We ran BEEF-vdW on Ti2TaNbAl12 in P4/mmm and found that its electronic DOS in a window of about ±0.4 eV centered on the Fermi energy is 0.314 states/eV per atom.
We ran DFT (r2SCAN) on a neutral Ni vacancy (V(Ni)) in rhombohedral MnNi2Al4 in R-3m, #166 (28-atom host supercell) and found that its average outward movement of the atoms coordinating the defect site is -0.010 Å and its largest host-atom relaxation distance is 0.091 Å.
When monoclinic Mg2Cd2S3Se in Cm, #8 is calculated with PBEsol+D3(BJ) (remark: doubtful: it includes the strain energy of another functional's geometry), the formation energy per atom is -1.00 eV per atom.
We ran DFT (PBEsol) on orthorhombic VFe3 in Fmmm, #69 (remark: doubtful) and found that its electronic DOS in a window of about ±0.4 eV centered on the Fermi energy is 1.003 states/eV per atom, its DOS spin polarization near EF is -33.86 % and its maximum site-projected spin moment is 2.083 μ_B.
We ran PET-OMat-S (machine-learned potential) on a neutral Ag vacancy (V(Ag)) (site 2 of 3) in trigonal Ni6AuAg3In2 in P3m1, #156 (36-site supercell, all Δμ = 0 relative to the elemental phases) and found that its formation energy E_f is 1.22 eV.
We ran PET-OMat-S (machine-learned potential) on Sb on the W site (Sb(W)) (site 3 of 3) in trigonal V2W3C2N3 in P3m1, #156 (1 out of 12) and found that its energy of substitution is 5.70 eV.
We ran DFT (LDA) on a (11-20) slab of rhombohedral Ba2N in R-3m, #166 (3.9-Å-thick slab) (remark: doubtful: it includes the strain energy of another functional's geometry) and found that its surface energy γ is 0.27 J m⁻².
When tetragonal Mg2RhAu in P4/mmm, #123 is calculated with hybrid DFT (HSE06), the calculated bandgap energy is 0.00 eV.
We ran DFT (PBEsol) on monoclinic NaLiO2 in Cm, #8 and found that its Hill shear modulus is 30.23 GPa, its VRH Young's modulus is 77.93 GPa, its polycrystalline Poisson's ratio ν (Hill average) is 0.289, its aggregate compressional wave velocity VP is 6.385 km s⁻¹, its aggregate shear-wave velocity VS is 3.480 km s⁻¹ and its θD from elastic constants is 531.2 K.
We ran DFT (r2SCAN) on a neutral native In interstitial (In(i)) in trigonal La3Rh2In3 in P31m, #157 (24-atom host supercell) and found that its electronic DOS in a window of about ±0.4 eV centered on the Fermi energy is 0.627 states/eV per atom.
When a neutral Cu vacancy (V(Cu)) (site 2 of 4) in triclinic Pt5Cu4 in P1, #1 (Pt-rich environment, 36 atoms per supercell) is calculated with DFT (r2SCAN), the formation energy E_f is 0.98 eV.
When tetragonal Sc5Zn4Al in P4/mmm, #123 is calculated with PET-OMat-S (machine-learned potential), the mean atomic volume is 19.0 A^3/atom.